DFT results

crystal & symmetry & theory & remark & mixing enthalpy with respect to Pmmm Y3InN4 and Pmmm Al3InN4 [meV atom⁻¹] \\
\hline
Al2 In1 N4 Y1 & Pmmm, #47 & revPBE & doubtful: the cell and its end members may not have kept one structure & 252.0 \\